DFT results

| formula | space group | theory | result |
|---|---|---|---|
| Nb6VPd | I4/mmm | DFT (r2SCAN) | mean atomic volume 17.1 Å³ per atom |
| La3AgAl3Sn2 | P-62m | DFT (r2SCAN) | ρλ along the worst axis 36.9 ×10⁻¹⁶ Ω m² |